Calculated properties

ordered Hf<sub>0.5</sub>Zr<sub>0.5</sub>O<sub>2</sub> in No. 7, complex of O-site C and Hf-site Ga, polar orthorhombic phase, Hf and Zr in alternate (001) planes, charge +1, on the O site with 2 Hf at 2.12 to 2.24 Å and 2 Zr at 2.15 to 2.26 Å, atom: Zr with 6 O at 2.03 to 2.27 Å and 1 C at 2.36 Å, 2.3 Å from the defect by r2SCAN ΔSCF (remark: such values missed their lab check, which had only other elements) => core-level Zr 3d binding-energy shift (relative to the perfect crystal) -0.61 eV, initial-state part of the Zr 3d shift (relative to the perfect crystal) -0.34 eV, final-state (screening) part of the Zr 3d shift (relative to the perfect crystal) -0.27 eV
HCOOH adsorbed on Ir(211) precovered with 1.6 (MeCp) per nm², 1.82 nm² cell by rev-vdW-DF2 => shortest bond from adsorbate O to surface Ir 2.15 Å, longest O-C bond length within the adsorbate 1.30 Å, C-H bond length within the adsorbate 1.10 Å, O-H bond length within the adsorbate 1.03 Å
clean Cu(110), ordered monolayer of the thiol C12H26S (R-SH → RS* + ½ H2, R = dodecyl), molecules packed at 5.58 per nm², 1 to a cell by BEEF-vdW on rev-vdW-DF2 geometries (remark: not checked against measurements; without the metal adatoms that real thiolates bind; a thicker slab binds a little more weakly) => reaction energy per molecule (from the uncoated surface and the gas, negative if favourable) -1.81 eV
antiferrodistortive O<sub>3</sub>SrTi, Ti-site Os, charge +1, spin 3/2, about C1 symmetry, nucleus: O with 1 Os at 1.95 Å, 1 Ti at 1.98 Å and 2 Sr at 2.70 Å, 1.95 Å from the atom with the most spin, mean of 2 alike by HSE06 hybrid DFT (remark: some of the distortion may be the host's own) => net p spin on the atom (in its PAW sphere) 0.080 electrons
gaseous CoCl2(tmeda), name: dichloro(tetramethylethylenediamine)cobalt by binary-encounter-Bethe (BEB) theory on G0W0 levels//ωB97X-D3(BJ) (remark: not checked against measurements) => total electron-impact ionization cross section at 70 eV 31.7 Å², total electron-impact ionization cross section at 100 eV 31.3 Å², total electron-impact ionization cross section at 200 eV 25.6 Å², total electron-impact ionization cross section at 500 eV 15.4 Å², total electron-impact ionization cross section at 1000 eV 9.47 Å²
Ti(OiPr)4 adsorbed on hydroxylated bixbyite In2O3(111), with 3.4 bridging OH per nm², adsorbed as the whole molecule, 0.56 per square nanometre by r2SCAN+rVV10 => shortest bond from adsorbate O to surface In 2.35 Å, shortest bond from adsorbate Ti to surface O 2.00 Å, largest change in Ti-O bond length on adsorption 0.102 Å, largest change in C-O bond length on adsorption 0.022 Å
rearranged form of amorphous Al2O3 with F, one impact of a neutral 5 eV H atom, incident along the normal, on a line that passes 1.32 Å from F 0.7 Å above the top and 1.45 Å from Al 0.5 Å below the top, slab at 0 K, at the moment of the greatest force on the projectile by r2SCAN+rVV10 on r2SCAN geometries (remark: not checked against measurements; one trajectory, not a mean; a learned potential made the glass) => potential energy (relative to the slab at rest and the projectile far away) 2.52 eV
gas-phase oxidative addition of N<sub>2</sub>H<sub>4</sub> to the N,N'-dimethylacetamidinate complex Ir(Me-amd)(CO)<sub>2</sub>, forming Ir(Me-amd)(NH<sub>2</sub>)<sub>2</sub>(CO)<sub>2</sub>, Me-amd: N,N'-dimethylacetamidinate by ωB97X-D3(BJ) => N-N distance (broken bond, in the product) 2.86 Å, N-N Mayer bond order (broken bond, in the product) 0.00, Ir-N distance (shorter new bond in the product) 2.05 Å, Ir-N Mayer bond order (shorter new bond in the product) 0.82, Ir-N distance (longer new bond in the product) 2.06 Å, Ir-N Mayer bond order (longer new bond in the product) 0.84
the gas-phase ion-pair formation e⁻ + Mn(NH2)(CO)3 → Mn(NH2)(CO)2⁻ + CO⁺ + e⁻ by B2GP-PLYP-D3(BJ)//ωB97X-D3(BJ) (remark: not checked against measurements; the double hybrid and the other functionals disagree; a ground state's spin is unsure) => thermochemical threshold energy at 0 K 15.19 eV
splitting of surface-bound SiH<sub>2</sub>Cl<sub>2</sub> into adsorbed SiH<sub>2</sub>Cl and one chlorine adatom on the silicon-terminated (111) face of NiSi<sub>2</sub> precovered with 15.6 nickel atoms per square nanometer, simulation cell of 1.15 nm² in the surface plane by RPBE//rev-vdW-DF2 => reverse activation barrier from the separately adsorbed products 0.46 eV, energy of the transition state relative to the gas-phase reactant -0.44 eV
free-standing (111)-cut slab of CaF₂-type CeO<sub>2</sub> (Fm-3m) containing 6 cation planes, bare 1×2 supercell of 102 Å² with 1 Hf substituting for Ce, dopants at mid-film by r2SCAN on r2SCAN+rVV10 geometries (remark: not checked against measurements) => solution energy (taking up monoclinic HfO2 and giving off fluorite CeO2) 0.787 eV per Hf, magnitude of the change on doping in the vacuum-level step 0.00 eV
HF<sub>2</sub>⁻ etching of the Si-H bond of the SiH(CH<sub>3</sub>)<sub>2</sub>-H cluster (model for H-rich SiC or SiCO) in water, 3 additional explicit water molecules, 1 M etchant, direct pathway without adduct formation by LC-ωPBE-D3(BJ)/SMD//B3LYP-D4 (remark: this method missed its lab check) => Gibbs energy of the reactant complex relative to the separated reactants (25 °C) 30.3 kJ/mol, Gibbs energy of the transition state relative to the separated reactants (Si-F forms, Si-H breaks and H transfer, 25 °C) 89.0 kJ/mol, Gibbs energy of the product complex relative to the separated reactants (25 °C) -42.1 kJ/mol
the gas-phase reaction Ru(CO)4(thf) → Ru(CO)4 + THF, thf: tetrahydrofuran by ωB97M-V//PBE0-D3(BJ) (remark: this method missed its lab check) => Gibbs energy of reaction at 298 K and 1 bar 12 kJ/mol
clean Mo(110), band of the bend of CH bonded to two C and Ru (mixed with the C-C stretch of CH bonded to two C and Ru; the highest in wavenumber of 6 such; 2 modes per cell) at the reacting site after the step RuCp2 → Ru(C5H5)* + C5H5*, lateral cell size 1.1 nm² by DFT (PBEsol) (remark: such values missed their lab check in r2SCAN+rVV10; the product may have lower forms) => harmonic wavenumber (intensity-weighted mean) 1404 cm-1
an adlayer of atomic P on Al/Cu-terminated η2-CuAl(001) (axes b < c < a), 1.23 nm² cell by rev-vdW-DF2 (remark: the surface itself rearranges; lies above a mixture of thinner and denser layers in rev-vdW-DF2; may be far too high, as forms that rebuild the surface were set aside) => work function (12.2 per nm²) 5.17 eV, mean Bader charge per adsorbate (12.2 per nm²) -0.76 e
interstitial C near the interface of nitrided SiO2 on the polar faces of 4H-SiC, 2.2 Å into the amorphous SiO2 from interface 2, the C face, (000-1), of 4H-SiC against nitrided SiO2, bonded to 1 O + 1 Si at charge +2, bonded to 1 O + 2 Si at charge -2 by HSE06 hybrid DFT (remark: one site in one model; shallow levels aren't counted; includes a wider rearrangement of the stack) => stable charge with the Fermi level at the VBM of 4H-SiC 2 e, stable charge with the Fermi level at the CBM of 4H-SiC 0.00 e
a-In–Ga–Zn–O with cation ratio In:Ga:Zn = 3:2:1, In atom (bonded to 5 O; to 6 O without the defect; 2.07 Å from the defect) at an O vacancy (charge 0; the missing O was bonded to 4 In; nearest metals In at 1.7 Å, In at 2.1 Å, In at 2.1 Å, In at 2.3 Å and Ga at 3.3 Å) by HSE06 on r2SCAN geometries (remark: such values missed their lab check, which had only other elements; a learned potential made the glass) => quadrupole coupling C_Q of ¹¹⁵In 247 MHz
reaction Ni(CH2CHCH2)(Cp)* → Ni(CH2CCH2)(Cp)* + H* on Ni-terminated δ-Ni2Si(100) (axes b < a < c) precovered with 5.7 CH3 per nm², simulation cell of 1.05 nm² in the surface plane by optB88-vdW//rev-vdW-DF2 (remark: the same calculation in rev-vdW-DF2 missed its lab check on clean surfaces' barriers; the layer rearranges into a higher form than its reference, and a lower one may exist; it binds differently on the clean surface) => energy of the transition state less that on the clean surface, both relative to the gas 1.44 eV
amorphous ternary oxide containing indium and gallium in a mole ratio of 2 to 1, O atom (bonded to 3 In and 1 Ga; 3.75 Å from the defect) at an O vacancy holding one H (charge -1; as H on metal; the missing O was bonded to 3 In and 1 Ga; nearest metals In at 1.9 Å, Ga at 2.1 Å, In at 2.1 Å, In at 2.6 Å and In at 3.3 Å) by HSE06 on r2SCAN geometries (remark: such values missed their lab check; a learned potential made the glass; the structure isn't a minimum in HSE06; it may ionize in a larger cell; metals trap two of the electrons, and in HSE06 such forms are almost never as stable as charge +1) => quadrupole coupling C_Q of ¹⁷O 2.37 MHz
one Rh adatom at the A step of Ag(111), the step with a square microfacet by transition-state theory on RPBE with r2SCAN+rVV10's prefactor (remark: the same calculation in r2SCAN+rVV10 missed its lab check on barriers; the adatom is metastable, as it's lower once it enters or rearranges the surface; only a scale, as the barrier is under 3 kT) => rate per path of hopping on the terrace (250 °C) 1.5e+11 s⁻¹, rate per path of hopping on the terrace (400 °C) 2.5e+11 s⁻¹
(101) surface of α-cristobalite SiO<sub>2</sub> with a single-silanol density of 4.9 nm⁻², C atom (in C6H16HfN2O; bonded to 3 H and C; one of 2 alike) of the adsorbed product of the step O-Hf(NEtMe)3* + O → O-HfO(NEtMe)2* + NEtMe (earlier: Hf(NEtMe)4 binds at O-H and loses NEtMe as HNEtMe), surface coverage 0.61 nm⁻² by HSE06 ΔSCF on r2SCAN+rVV10 geometries (remark: its lab check passed, but had no case like this; the product may have lower forms) => core-level C 1s binding energy (from the vacuum level of the adsorbate-free surface, calibrated to one measured line) 290.30 eV
rutile GeO<sub>2</sub>, Co interstitial by DD-RSH-CAM (remark: a lower state may be missing; less sure for a partly filled d or f shell; the host's gap may be too wide; this method missed its lab check) => transition level above valence band (+3/+2) 1.24 eV, transition level below conduction band (+3/+2) 3.96 eV, transition level above valence band (+2/+1) 4.66 eV, transition level below conduction band (+2/+1) 0.53 eV
hydroxylated monoclinic ZrO<sub>2</sub>(-111) surface (4.5 bridging OH/nm²), F atom (bonded to Cl; accepting an H bond from O) of intact adsorbed ClF3, surface coverage 0.75 nm⁻² by r2SCAN+rVV10 (remark: at best metastable, as a reacted form is lower) => bond length F-Cl 1.75 Å, hydrogen-bond length from H to its acceptor (accepted from O) 1.78 Å, height above the adsorbate-free surface's top heavy atom 1.2 Å
scission of the silicon–oxygen bond in SiF<sub>3</sub>-OGe(OH)<sub>3</sub> (a molecular model for the oxide of SiGe) by H<sub>3</sub>PO<sub>4</sub> in water, 3 extra explicit H2O, [etchant] = 1 M, associative alternative to the lowest pathway found by PBE0-D3(BJ)/SMD//B3LYP-D4 (remark: this method missed its lab check) => Gibbs energy barrier at 25 °C (largest rise from the reactants or any minimum reached first) 54.0 kJ/mol
substitutional gallium on an titanium site in a-Ti<sub>35</sub>Al<sub>15</sub>N<sub>50</sub>, avg. over sites by PBEsol on r2SCAN geometries (remark: not checked against measurements; a learned potential made the glass; some hops don't start from their lowest state; only 1 site gave a value; sites were chosen for an easy hop of the host's atom) => binding energy to a neighbouring Ti vacancy (positive if they attract) 0.04 eV, activation energy of the vacancy hop relative to Ti's own (barrier difference less binding) -0.48 eV
1.4×10²¹ cm⁻³ Be-doped GaAlAs<sub>2</sub> (P-4m2 host, Al-site dopant fraction 12.5%), ordered alloy phase, periodic dopants in the neutral charge state, undoped r2SCAN lattice vectors, spin-orbit effects omitted by r2SCAN meta-GGA (remark: the same calculation in HSE06 missed its lab check) => calculated change in the band gap on doping (between the host-like band edges) -0.059 eV
ordered Sc<sub>0.125</sub>Al<sub>0.875</sub>N in No. 8, Si interstitial, alloy with ordered site occupancies by HSE06 hybrid DFT (remark: a lower state may be missing; the host's gap may be too narrow; this method missed its lab check) => transition level above valence band (+2/0) 3.70 eV, transition level below conduction band (+2/0) 1.65 eV
the first intermediate in the aqueous cleavage of the Si-O bond of Si(OH)F2-OSiH3 (a cluster model of SiO2) by acid hydrolysis with H3O⁺, 4 further explicit waters, etchant at 1 mol/L, associative path; at this point: adduct by ωB97M-V/SMD//B3LYP-D4 => Si-O Wiberg bond order (bond to the leaving group) 0.70, intrinsic atomic orbital charge on the central Si 1.99 e, intrinsic atomic orbital charge on the leaving O -1.03 e
adsorbed CH<sub>2</sub>CO on Ni–Si-terminated NiSi(010) (lattice constants ordered b < a < c) by optB88-vdW//rev-vdW-DF2 (remark: the same calculation in rev-vdW-DF2 missed its lab check on binding energies) => harmonic free energy of adsorption at 10 Pa (200 °C) -1.10 eV, harmonic free energy of adsorption at 10 Pa (300 °C) -0.82 eV, harmonic free energy of adsorption at 10 Pa (400 °C) -0.54 eV
the aqueous cleavage of the Si-Si bond of Si(SiH3)2F-SiH3 (a cluster model of silicon) by acid hydrolysis with H3O⁺, 3 further explicit waters, etchant at 1 mol/L, associative path by r2SCAN-D4/SMD//B3LYP-D4 (remark: this method missed its lab check; a structure keeps a stray imaginary mode; probably too high, as the hydronium must stay beside the bond) => Gibbs energy of the intermediate relative to the separated reactants (adduct, 25 °C) 98.0 kJ/mol
a-In–Ga–Zn–O with cation ratio In:Ga:Zn = 3:1:1, In atom (neighbours O at 2.08, 2.12, 2.14, 2.15 and 2.22 Å; nearest metal Zn at 3.27 Å; 2.44 Å from the defect) at an O vacancy (charge +2; the missing O was bonded to 3 In; nearest metals In at 2.4 Å, In at 2.5 Å, In at 3.0 Å, Zn at 3.1 Å and In at 3.2 Å) by LAK ΔSCF on r2SCAN geometries (remark: not checked against measurements; a learned potential made the glass; without the cell's charged background, about 0.2 eV higher per unit of positive charge) => core-level In 3d binding-energy shift (relative to its element's mean in the defect-free film) 0.33 eV
zinc-blende GaAs in F-43m, N on As's site next to a vacancy of As, charge +1, C1 symmetry, local vibrational mode: the 3rd highest of 3 by PBEsol at r2SCAN's lattice (remark: the cell may be too small) => harmonic wavenumber (64-site cell, one k-point) 390 cm-1